DFT results

H-passivated Si(001)-(2×1) with −1.5% biaxial in-plane strain, neutral Bi atom on Si's site, 2.29 nm² slab cell by r2SCAN+rVV10 (remark: this method missed its lab check) -> segregation energy from the 9th atomic layer to the surface layer, with the displaced H of that site given off as ½ H₂, negative if favorable -1.80 eV